Computed values

monoclinic InGa2AlP4 (Cm), (010) face, film thickness 9.8 Å | r²SCAN | avg. NN distance rNN: 2.358 Å | slab thickness d between the centres of the outermost atoms: 8.470 Å | shortest interatomic contact: 2.288 Å
monoclinic ordered Zr0.5Ti0.5O2 (P2/c), (001) face, film thickness 12.7 Å | GGA-PBEsol | avg. NN distance rNN: 1.936 Å | slab thickness d between the centres of the outermost atoms: 11.19 Å | shortest interatomic contact: 1.807 Å
tetragonal CeCuSb2 (P4/nmm), (100) face, film thickness 8.7 Å | GGA-PBEsol | avg. NN distance rNN: 2.791 Å | slab thickness d between the centres of the outermost atoms: 6.745 Å | shortest interatomic contact: 2.538 Å
monoclinic WMo2S3Se3 (Cm), atomically thin sheet, 1-layer slab | r2SCAN+D3(BJ) | avg. NN distance rNN: 2.439 Å | height difference Δz between the highest and lowest atoms: 3.402 Å | a-axis length: 3.240 Å | b lattice parameter: 16.80 Å